NaSrAs (F-43m) by DFT (PBEsol) => computed maximum bandgap in the neighbourhood of the Fermi energy 1.275 eV, computed E_gap (HOMO-LUMO) 1.275 eV
francium nickel sulfide (Fr₂Ni₃S₄) (Fmmm, #69), neutral Frᵢ defect, 36 atoms/cell by r²SCAN+rVV10 => computed maximum bandgap in the neighbourhood of the Fermi energy 1.106 eV, computed E_gap (HOMO-LUMO) 0.000 eV